Computed values

hybrid DFT (HSE06) run on amorphous ZrO₂, Ruᵢ defect, site average (remark: this method failed its lab check; a learned potential made the glass) finished: (0/1+) donor level above the valence band = 3.54 eV, (0/1+) donor level below the conduction band = 1.67 eV, (0/2+) transition level above the valence band = 3.46 eV, (0/2+) transition level below the conduction band = 1.75 eV